Calculated properties

| Formula | Case | Theory | Remark | Result |
|---|---|---|---|---|
| substitutional F on the O site in amorphous In-Ga-O (In:Ga = 1:5) | charge -1, as a fluoride ion, with two electrons trapped near it, with F bonded to Ga at 1.94 Å, In at 2.15 Å | r²SCAN | a learned potential made the glass; in a larger cell the conduction band may take its electrons | maximum harmonic wavenumber ν̃_max of the defect atoms, host held fixed 428 1/cm; QTAIM charge of that F atom -0.79 e |
| one Bi atom on an ideal, vacancy-free GaSe ML membrane (freestanding) | as adsorbed | r2SCAN+rVV10 | this method missed its lab check | magnitude of z relative to the sheet midplane 5.45 Å |